Calculated properties

crystal & symmetry & functional & shear modulus [GPa] & Young's modulus [GPa] \\
\hline
CuErSi & P6₃/mmc & DFT-r2SCAN & 65 & 161 \\